Calculated properties

[linear response in r2SCAN] B2 Mo1 in R3̄m, spin-orbit: if heavy: λ_ep (r2SCAN, with any SOC correction) = 0.67
[linear response in r2SCAN] Sc3BN in R-3m, spin-orbit: if heavy: λ_ep (r2SCAN, with any SOC correction) = 0.36
[linear response in r2SCAN] Al3 Be1 in Pm3̄m, spin-orbit: if heavy: λ_ep (r2SCAN, with any SOC correction) = 0.60
[linear response in r2SCAN] Be1 Nb5 Si2 in I4/mcm, spin-orbit: if heavy: λ_ep (r2SCAN, with any SOC correction) = 0.77
[linear response in r2SCAN] N3 O1 Sc3 Zr1 in Pm3̄m, spin-orbit: if heavy: λ_ep (r2SCAN, with any SOC correction) = 0.38
[linear response in r2SCAN] Zr3Al2 in P42/mnm, spin-orbit: if heavy: λ_ep (r2SCAN, with any SOC correction) = 0.98
[linear response in r2SCAN] Mo1 Si1 Tc2 in P4/mmm, spin-orbit: if heavy: λ_ep (r2SCAN, with any SOC correction) = 0.80
[linear response in r2SCAN] L12 TiAl₃, spin-orbit: if heavy: λ_ep (r2SCAN, with any SOC correction) = 0.33
[linear response in r2SCAN] Ag4 Cs7 in C2/m, spin-orbit: if heavy (remark: relaxed again to a volume 9% larger than its try's): λ_ep (r2SCAN, with any SOC correction) = 0.16
[linear response in r2SCAN] Co2 Ni2 Si5 Zn1 in P3̄m1, spin-orbit: if heavy: λ_ep (r2SCAN, with any SOC correction) = 0.20
[linear response in r2SCAN] Sr2La in P4/nmm, spin-orbit: if heavy: λ_ep (r2SCAN, with any SOC correction) = 0.51
[linear response in r2SCAN] La1 Si2 in P6/mmm, spin-orbit: if heavy: λ_ep (r2SCAN, with any SOC correction) = 1.09
[linear response in r2SCAN] tetragonal Mo5Si3 in I4/mcm: λ_ep (r2SCAN, with any SOC correction) = 0.48
[linear response in r2SCAN] N4 Sc1 Ti4 in I4/m, spin-orbit: if heavy: λ_ep (r2SCAN, with any SOC correction) = 0.38
[linear response in r2SCAN] B6 Co1 Mg2 in Pmma, spin-orbit: if heavy: λ_ep (r2SCAN, with any SOC correction) = 0.26
[linear response in r2SCAN] MgPdAs in F-43m, spin-orbit: if heavy: λ_ep (r2SCAN, with any SOC correction) = 0.71